{"compound": "BaTiO₃(110) (P4mm) (distorted by relaxation)/1L WSe₂ interface", "method": "r2SCAN+rVV10", "remark": "it rests on a soft mode; an idealized interface; this method failed its lab check", "inverse interfacial capacitance density in the static limit [m²/F]": 9.3, "interface contribution to EOT (relaxed ions) [Å]": 3.2}
{"compound": "GdAlO₃(100) (Pnma) on top of NbFeSb(110) (F4̄3m)", "method": "r2SCAN+rVV10 with HSE06 band edges", "remark": "4f levels left out", "band offset VBM(film) − VBM(substrate) [eV]": -3.43, "band offset CBM(film) − CBM(substrate) [eV]": 2.15}
{"compound": "ScPt(110) (Pm3̄m)/GaP(110) (F4̄3m) interface", "method": "r2SCAN+rVV10", "shortest nearest-neighbor distance across the interface [Å]": 2.46, "interfacial dipole energy [eV]": -0.89}
{"compound": "La(111) on a tugarinovite-structured MoO₂(010) substrate", "method": "r2SCAN+rVV10", "film–substrate separation [Å]": 0.62}
{"compound": "Cu₃Au(111) on a rhombohedral trifluoride-structured AlF₃(011̄2) substrate", "method": "r2SCAN+rVV10 with HSE06 band edges", "ΦBn [eV]": 2.09}
{"compound": "Cmcm CrB(010) on C2/c MgGeO3(110)", "method": "r2SCAN+rVV10 with HSE06 band edges", "remark": "this method failed a lab check: a barrier's change between two metals on one substrate", "ΦBn [eV]": 0.62, "ΦBp [eV]": 3.97}
{"compound": "PtIn₂(111) (Fm3̄m)/ZnS(0001)A (P6₃mc) [4H polytype] interface", "method": "r2SCAN+rVV10", "remark": "this method failed a lab check: work of separation", "interface separation energy [J m⁻²]": 0.78}
{"compound": "NbPd₃(112) (I4/mmm)/HfS₃(001) (P2₁/m) interface", "method": "r2SCAN+rVV10", "remark": "this method failed a lab check: work of separation", "interface separation energy [J m⁻²]": 1.57}
{"compound": "TbHg(110) (Pm3̄m)/RuSi(110) (P2₁3) interface", "method": "r2SCAN+rVV10", "shortest nearest-neighbor distance across the interface [Å]": 2.61, "interfacial dipole energy [eV]": -1.68}
{"compound": "ZrSi₂/H-terminated diamond(110) interface", "method": "r2SCAN with HSE06 band edges", "remark": "this method failed its lab check", "ΦBn [eV]": 4.23, "ΦBp [eV]": 1.07}
{"compound": "1L HfS₂ supported on RhTe₂", "method": "r2SCAN+rVV10", "unrelaxed work of separation W_sep [J m⁻²]": 0.268, "vertical separation dz at the interface [Å]": 3.357, "work function Φ of the contact [eV]": 5.181, "ΔE_vac on adding the sheet [eV]": 0.041}
{"compound": "Pt₃Ge₂(001) (Pnma)/Bi₂OS₂(001) (P4/nmm) interface", "method": "r2SCAN+rVV10", "remark": "this method failed a lab check: work of separation", "interface separation energy [J m⁻²]": 0.60}